Mo3Ga4 (Immm) was studied in rev-vdW-DF2 (remark: doubtful: it includes the strain energy of another functional's geometry), where its formation energy per atom equals 0.10 eV per atom.

Within DFT-HSE06, Mg substituting for In in Cu2In (Fd-3m) (1 in 8) (remark: doubtful) is found to have a N(E) within ~0.4 eV of EF of 0.294 states/eV per atom.

Within r²SCAN+rVV10, a neutral gallium-on-rhodium antisite (GaRh) (next to 4 Ga, 1 Ge and 8 Rh) in orthorhombic Rh5Ga2Ge (Pbam) (32 atoms per supercell, pure elements as reference) (remark: doubtful: it includes the strain energy of another functional's geometry) is found to have a formation energy of -0.08 eV.

Within r²SCAN+D3(BJ), a neutral arsenic monovacancy (VAs) (site 1 of 5) in rhombohedral GaAl6P2As5 (R3m) (42-site supercell) (remark: doubtful: the moment doesn't fit the electron count, so bands are partly filled on this k-mesh) is found to have a total spin moment per cell of 0.875 Bohr magnetons and a max. atomic spin moment ms of 0.098 Bohr magnetons.